monoclinic zirconia (space group P21/c), complex of zirconium-site silicon and zirconium-site silicon, charge +1, spin 1/2, about C1 symmetry, nucleus: Zr with 7 O at 2.04 to 2.37 Å, 2.16 Å from the atom with the most spin; DFT-HSE06 (remark: the isotropic part is numerically unsure by about 3 MHz; the isotropic part lacks core polarization); smallest-magnitude principal value of the ⁹¹Zr hyperfine tensor: 8.13 MHz; zirconium-91 principal hyperfine coupling (intermediate in magnitude): 8.94 MHz; largest-magnitude principal value of the ⁹¹Zr hyperfine tensor: 9.74 MHz
HfZrO4 (space group Pc), C on O's site next to Si on Hf's site, polar orthorhombic phase, Hf and Zr in alternate (001) planes, charge +1, spin 1/2, on the O site with 2 Hf and 1 Zr at a mean 2.11 Å, about C1 symmetry, nucleus: Zr with 7 O at 2.09 to 2.26 Å, 3.12 Å from the atom with the most spin; DFT-HSE06 (remark: the isotropic part is numerically unsure by about 3 MHz; the isotropic part lacks core polarization); smallest-magnitude principal value of the ⁹¹Zr hyperfine tensor: -11.7 MHz; zirconium-91 principal hyperfine coupling (intermediate in magnitude): -12.0 MHz; largest-magnitude principal value of the ⁹¹Zr hyperfine tensor: -17.0 MHz